methyl-modified amorphous SiO2 (SiOCH surrogate, 2.8 Si-CH3 and 1.4 OH groups/nm²) with O-H* converted to O-MoOCl3* by MoOCl4 through HCl elimination, H2 adsorbed, 1.45 nm² cell / HSE06-D3(BJ)//r²SCAN+rVV10 (remark: not checked against measurements; one patch of a glass that a learned potential made; the reference surface relaxed to a lower form; the slab may have a lower form) / non-dissociative adsorption energy (negative if bound) -0.10 eV